First-principles data

Q: What does VASP (PBEsol with hybrid band edges) give for SnS co-doped with 10^20.1 cm⁻³ Na and 10^19.8 cm⁻³ Sb and grown at 420 °C with an anion share of 1?
A: The log10 of the p-type carrier density in 1/cm³ is 19.80, the acceptor depth is 0.00140 eV, the decimal logarithm of the solubility in atoms per cubic centimetre is 20.20 and the dopant supersaturation is -0.0485 eV.

Task: estimate the VASP (PBEsol with hybrid band edges) result for CuAlS2 grown at 450 °C (anion share 0.8, Cu share 0.5) with Li at a doping level of 10^18.6 cm⁻³.
Answer: log10 of the p-type carrier density in 1/cm³ 15.17, log₁₀(compensating charge density/cm⁻³) 15.44 and dopant supersaturation -0.613 eV

Task: estimate the DFT code (r2SCAN) result for CuInS2 grown in a hydrogen ambient (10^−2 bar, 950 °C, anion share 1, Cu share 1) with Li at a doping level of 10^16 cm⁻³ and given a post-growth anneal at 400 °C (remark: hydrogen from H2 or its compound with the anion, whichever gives it the lower chemical potential).
Answer: log10 of the p-type carrier density in 1/cm³ 21.02, log₁₀(compensating charge density/cm⁻³) 17.91 and dopant supersaturation -1.71 eV

Q: What does HSE06 defect energies in mass action give for aluminum-doped 4H-SiC with a doping concentration of 10^20.27 cm⁻³, grown at 2200 °C and anion share 1?
A: The log10 of the p-type carrier density in 1/cm³ is 19.33, the log₁₀(compensating charge density/cm⁻³) is 17.46 and the dopant supersaturation is -0.0295 eV.

Q: What does VASP (PBEsol with hybrid band edges) give for silicon–germanium containing 30% germanium and 10^19.25 boron atoms/cm³, annealed at 625 °C following growth at 900 °C in a hydrogen ambient of 10^0 bar?
A: The log10 of the p-type carrier density in 1/cm³ is 19.25 and the dopant supersaturation is -0.0359 eV.

Task: estimate the DFT code (r2SCAN) result for WS2, doped with 10^20.3 cm⁻³ Nb, grown at 1100 °C with anion share 0.
Answer: log10 of the p-type carrier density in 1/cm³ 20.30 and dopant supersaturation -0.0441 eV

Task: estimate the VASP (PBEsol with hybrid band edges) result for Na-doped SnS (10^19.95 cm⁻³) grown at 500 °C with an anion share of 0.98.
Answer: log10 of the p-type carrier density in 1/cm³ 19.95, acceptor depth 0.00140 eV, log₁₀(compensating charge density/cm⁻³) 14.76 and dopant supersaturation -0.112 eV

Q: What does VASP (PBEsol) give for Be-doped BAs (10^18.78 cm⁻³) grown at 900 °C with an anion share of 0?
A: The log10 of the p-type carrier density in 1/cm³ is 18.78 and the dopant supersaturation is -0.458 eV.